hexagonal La2O3, As_La defect, chemical potentials referenced to the elemental phases
functional: hybrid DFT (HSE06)
remark: a hybrid suits this metal reservoir poorly; not checked against measurements
formation energy with Fermi level in mid gap: 6.13 eV
most stable charge with Fermi level in mid gap: 0.00 e
formation energy with Fermi level at valence band top (charge +2): 1.29 eV
formation energy with Fermi level at valence band top (charge 0): 6.13 eV

surface dissociation step Ti(NH)I3* + * → Ti(NH)I2* + I* on N/Ti-terminated TiN(100)
functional: optB88-vdW//rev-vdW-DF2
remark: the same calculation in rev-vdW-DF2 missed its lab check
activation barrier from the adsorbed reactant: 0.43 eV